Simulation summary

Compound, Space group, System, Method, Remark, Result
Si2ON2, Cmc21, interstitial W, DD-RSH-CAM, -, distance between W and its nearest neighbor N in the -3 charge state 2.23 Å; distance between W and its nearest neighbor Si in the -4 charge state 2.33 Å
amorphous oxide with a metal composition of In:Ga:Zn = 2:1:1, -, "O atom (neighbours In at 2.05 Å (which has 5 O), In at 2.06 Å (5 O), In at 2.17 Å (6 O); 2.97 Å from the defect) at an O vacancy (charge +1; the missing O was bonded to 3 In and 1 Ga; nearest metals In at 1.9 Å, Ga at 2.2 Å, In at 2.7 Å, In at 3.4 Å and In at 3.6 Å)", HSE06 on r2SCAN geometries, not checked against measurements; a learned potential made the glass; this form is never the stable one in HSE06, contact hyperfine parameter for O-17 -64.5 MHz; smallest-magnitude ¹⁷O A-tensor principal component -52.6 MHz; oxygen-17 principal hyperfine parameter A of intermediate magnitude -53.0 MHz; ¹⁷O hyperfine principal value (largest in magnitude) -87.7 MHz
gas-phase dissociative electron attachment e⁻ + Si(tBu)Cl3 → Si(tBu)Cl2⁻ + Cl, -, -, PBE0-D3(BJ)//ωB97X-D3(BJ), not checked against measurements, thermochemical threshold at 0 K 2.58 eV
fluorine substituting for oxygen in amorphous Ga2O3, -, "4-fold O site, pre-defect Ga–O distances 1.86/1.94/2.05/2.08 Å", HSE06 (relaxed in HSE06), "a learned potential made the glass; not checked against measurements; one site in one model; the ion has left its site, so it's more like an interstitial near a neutral vacancy; a lower form of another sort isn't counted", (+/-) CTL below the CBM 0.04 eV
tetragonal Al3Ru2, I4/mmm, "Os2Al3 structure, under uniaxial tensile stress along [100]", DFT-r2SCAN, -, true tensile stress at 13.8% strain 24.0 GPa; true tensile stress at 15% strain 22.7 GPa
product complex of the gas-phase protolysis NiCp2 + HI → NiCpI + CpH, -, spin triplet, ωB97X-D3(BJ), -, r(H–C) for the bond made in the reaction 1.10 Å; MBO(H–C) for the bond formed during the reaction 0.91
bare NiO(100), -, "etch step *Ni + *OH + HBr(g) → *Ni-Br + H2O(g) (HBr turning OH into H2O; once the site has reacted with 1 HBr), 1.38 nm² cell", transition-state theory on r2SCAN+rVV10, not checked against measurements; a barrierless path may exist; no Hubbard U, "log10 of the rate per vacant site in s⁻¹ for barrier crossing from the gas phase, 1 Torr and 250 °C 2.8; log10 of the rate per vacant site in s⁻¹ for barrier crossing from the gas phase, 1 Torr and 600 °C 2.9; log10 of the first-order rate constant in s⁻¹ for reaction of the adsorbed reactant at 25 °C 1.2; log10 of the first-order rate constant in s⁻¹ for reaction of the adsorbed reactant at 250 °C 6.3; log10 of the first-order rate constant in s⁻¹ for reaction of the adsorbed reactant at 600 °C 9.0"
5-atom nickel cluster on the (0001) surface of titanium, -, "best structure from the search, no reaction with the substrate", DFT-PBEsol, the same calculation in r2SCAN+rVV10 missed its lab check; the program warned about an electronic state; the slab's magnetism may be an artefact, "−E_form per atom of the adsorbed cluster, relative to isolated adatoms (positive = stable) 0.16 eV; detachment energy of one atom to an isolated adatom 0.23 eV; E_form per atom (vs. bulk metal) -0.31 eV; average binding energy per atom of the supported cluster, free-atom reference (positive = bound) 5.77 eV; energy to split into supported clusters of 3 and 2 atoms 0.37 eV"
Si substituting for Al at the Σ3 (111)[1-10] symmetric tilt grain boundary in CsCl-type NiAl, -, solute coverage of 7.04 nm⁻², DFT-r2SCAN, -, minimum Si-Ni internuclear distance 2.40 Å; minimum Si-Al internuclear distance 2.89 Å; QTAIM (Bader) atomic charge of the Si solute 0.09 e; change in grain boundary normal expansion with respect to the clean boundary 0.01 Å
"dried amorphous SiO2, with strained, exposed Si and 1.4 free OH per nm²", -, "reaction AsH3 → AsH2* + H* (opening one of the surface's Si-O bonds), 1.45 nm² cell, gas at 10 Pa", transition-state theory on rev-vdW-DF2//r2SCAN+rVV10, "this method missed its lab check on sticking probabilities; one patch of a glass that a learned potential made; the product can fall back, so it assumes a further step that takes 1 s; the slab has a lower form; with estimated vibrations", "log10(r_net / s⁻¹) per site at 150 °C, competing reactions neglected -9.6; log10(r_net / s⁻¹) per site at 250 °C, competing reactions neglected -7.8; log10(r_net / s⁻¹) per site at 350 °C, competing reactions neglected -7.8; log10(r_net / s⁻¹) per site at 450 °C, competing reactions neglected -8.2"
gaseous Ni(SiH2Cl)Cl, -, -, ωB97X-D3(BJ), "a species has a lower, rearranged form", permanent electric dipole moment (μ) 3.52 D
β-Si3N4(0001) with 6.0 NH2 and 6.0 NH per nm², -, "surface N atom (bonded to 2 Si, and to Hf of the adsorbate; 1.5 Å below the adsorbate-free surface's top heavy atom) beside the adsorbed product of the step N-H* + N-Hf(NH2)3* → (N)2Hf(NH2)2* + NH3 (earlier: HfCl4 binds at N-H and loses Cl as HCl, then NH3 replaces the grafted group's Cl with NH2, releasing HCl (three times)), coverage 0.67 per nm²", r2SCAN+rVV10, the product may have lower forms, N–Si bond length 1.67 Å; substrate–adsorbate bond distance d(N–Hf) 2.11 Å
amorphous oxide with a metal composition of In:Ga:Zn = 4:2:3, -, "Zn atom (bonded to 4 O at 1.89 to 2.06 Å), defect-free, melt-quenched sample 1", LAK on r2SCAN geometries, such values missed their lab check; a learned potential made the glass, QCC C_Q for Zn-67 24.6 MHz
bare amorphous InGaZnO4, -, "C atom (bonded to 3 H and C; C-C 1.53 Å; 0.3 Å below the adsorbate-free surface's top heavy atom) of intact adsorbed GaEt3, coverage 0.86 per nm²", r2SCAN ΔSCF on r2SCAN+rVV10 geometries, "not checked against measurements; one small patch, and a learned potential made the glass; partly dissociated, with a bond stretched by over 18%; at best metastable, as a reacted form is lower", C 1s binding energy shift relative to C bonded to 3 H and C in gas-phase GaEt3 -0.03 eV; initial-state part of the C 1s shift (relative to C bonded to 3 H and C in gaseous GaEt3) 1.32 eV; final-state (screening) part of the C 1s shift (relative to C bonded to 3 H and C in gaseous GaEt3) -1.35 eV
Me-amd ligand loss from AlH2(Me-amd)* to give AlH2* and Me-amd* on Al3Sc(111) with Al/Sc termination, -, "Me-amd: N,N'-dimethylacetamidinate", optB88-vdW//rev-vdW-DF2, the same calculation in rev-vdW-DF2 missed its lab check; DFT didn't follow the whole path, "activation barrier relative to the adsorbed reactant 0.28 eV; transition-state level on the energy profile, with the gas-phase reactant as zero -1.21 eV"
amorphous Al2O3 surface with an OH density of 7.2 nm⁻², -, "reaction O-H* + RuCpEt(CO)2 → O-Ru(C5H5)(CO)2* + C2H6 (RuCpEt(CO)2 = dicarbonyl(cyclopentadienyl)(ethyl)ruthenium), lateral cell area: 1.11 nm²", ωB97M-V//r2SCAN+rVV10, r2SCAN+rVV10 missed its lab check on barriers; one patch of a glass that a learned potential made; the saddle may be that of another motion; the slab has a lower form, ΔE‡ relative to the separated reactants 0.72 eV
hydroxyl-terminated wurtzite ZnO(0001) with bridging OH at a surface density of 5.6 nm⁻², -, "surface O atom (bonded to H and Zn, and to Zr of the adsorbate; donating an H bond to O; 0.6 Å above the adsorbate-free surface's top heavy atom) beside the adsorbed product of the step O-H* + ZrCl4 → O-ZrCl3* + HCl, coverage 0.92 × 10¹⁴ cm⁻²", r2SCAN ΔSCF on r2SCAN+rVV10 geometries, "its lab check passed, but had no case like this; the slab has an unscreened polarization field; the product may have lower forms", core-hole screening contribution to the O 1s BE shift relative to the substrate signal 0.81 eV
cubic GaIrLi2, F-43m, -, RPBE, -, unit-cell edge length a 6.048 Å
the aqueous cleavage of the Si-N bond of Si(SiH3)(NH2)2-NHSiH3 (a cluster model of silicon-rich nitride) by acid hydrolysis with H3O⁺, -, "3 further explicit waters, etchant at 1 mol/L, associative path", ωB97M-V/SMD//B3LYP-D4, this method missed its lab check, "ΔG_RC relative to isolated reactants (T = 25 °C) -11.5 kJ mol⁻¹; ΔG of TS1 for Si-O bond formation at 25 °C with respect to the separate reactants 0.5 kJ mol⁻¹; ΔG of the first intermediate (adduct) vs. separated reactants at 25 °C -15.0 kJ mol⁻¹; relative Gibbs energy of the adduct INT2 (25 °C, separated reactants as zero) 8.4 kJ mol⁻¹; Gibbs free energy of the third intermediate (adduct) relative to the separated reactants at 25 °C -42.4 kJ mol⁻¹; product-complex free energy at 25 °C, referenced to the free reactants -92.4 kJ mol⁻¹"
Si, -, "chlorine–carbon complex (Cl_{i}–C_{Si}), defect charge +1, C1 point symmetry", DFT-r2SCAN, -, "length of the shortest C–Si bond at the defect center in a supercell of 64 lattice sites with single-k-point sampling 1.935 Å; mean bond length d_Cl–Si from the defect Cl to its 2 nearest Si atoms (64-atom host supercell, 1×1×1 k-mesh) 2.140 Å; net spin magnetic moment 0 μB"
surface-bound CO2 on aluminum-terminated θ-CuAl2(001), -, -, detailed balance with unit sticking on r2SCAN+rVV10//rev-vdW-DF2, the same calculation in rev-vdW-DF2 missed its lab check on binding energies, log₁₀ of the desorption rate coefficient in s⁻¹ at 200 °C -1.4; log₁₀ of the desorption rate coefficient in s⁻¹ at 300 °C 1.7; log₁₀ of the desorption rate coefficient in s⁻¹ at 400 °C 3.9
reaction Mo(Cp)* → Mo(cyclo[CCHCHCHCH])* + H* on Mo(321), -, -, optB88-vdW//rev-vdW-DF2, this method puts whole depositions too far uphill, energy of reaction with all species adsorbed separately -0.55 eV
polar orthorhombic (Pca21) ZrO2 with Fe on 18.8% of the cation sites and compensating vacancies on 4.69% of the O sites, -, "zero stress, single Zr26Fe6O61 SQS, single domain, axis 1 ∥ long axis, axis 3 ∥ P (fluorite reference)", r2SCAN+rVV10, not checked against measurements, piezoelectric tensor component e33 -3.26 C/m2; piezoelectric tensor component e31 -2.34 C/m2; piezoelectric tensor component e32 -3.00 C/m2; piezoelectric tensor component e15 -0.14 C/m2; piezoelectric tensor component e24 0.83 C/m2
Be-substituted wurtzite ZnO (4.17% cation-site substitution), -, "0 GPa, one Zn46Be2O48 quasirandom supercell, spatially uniform +P to −P switching through P6_3/mmc", DFT-PBEsol, the same calculation in r2SCAN+rVV10 missed its lab check; real films switch at far lower fields, "E_c,int from the path's maximum slope, forward direction 21.3 MV/cm; E_c,int from the path's maximum slope, backward direction 21.3 MV/cm"